Simulation summary

At the r2SCAN level, an In atom (neighbours O at 2.11, 2.12, 2.16, 2.18, 2.30 and 2.41 Å; nearest metal Ga at 3.00 Å; 2.46 Å from the defect) at interstitial H (charge +1; as a hydroxyl; nearest metals Zn at 2.3 Å, Zn at 2.5 Å, In at 2.5 Å, In at 2.6 Å and In at 2.8 Å) in glassy InGaZnO4 (remark: such values missed their lab check, which had only other elements; a learned potential made the glass) shows a ¹¹⁵In quadrupolar coupling constant C_Q of -206 MHz and an EFG tensor asymmetry of 0.33.